DFT results

Within hybrid DFT (HSE06), a single N-for-O substitution in an amorphous InGaZnO₄ model obtained by cooling at 270 K ps⁻¹ (at an O site originally bonded to Ga at 1.83 Å, Zn at 2.02 Å, In at 2.14 Å, In at 2.21 Å) (remark: a learned potential made the glass; not checked against measurements, and a related check on crystals missed; the RPA puts such levels lower in energy; one site in one model) is found to have a transition level ε(1+/1-) measured down from the CBM of 1.23 eV.
Within transition-state theory on rev-vdW-DF2//r2SCAN+rVV10, the reaction Ru(tmm)(CO)3 → Ru(tmm)(CO)2* + CO (Ru(tmm)(CO)3 = tricarbonyl(trimethylenemethane)ruthenium) at a full inhibitor layer of 2,2,6,6-tetramethyl-3,5-heptanedione (enol) (bound by Hthd + OH* → C11H19O2* + H2O; 1.4 per nm²) on amorphous SiO₂ with 4.1×10¹⁴ OH/cm² (1.45 nm² cell, gas at 10 Pa) (remark: not checked against measurements; an unconfirmed saddle; one patch of a glass that a learned potential made; the reference layer relaxed to a lower form; the separated products may be too high; the slab has a lower form; with estimated vibrations) is found to have a log10(r_net / s⁻¹) per site at 150 °C, competing reactions neglected of -24.8, a log10(r_net / s⁻¹) per site at 250 °C, competing reactions neglected of -20.4 and a log10(r_net / s⁻¹) per site at 350 °C, competing reactions neglected of -17.4.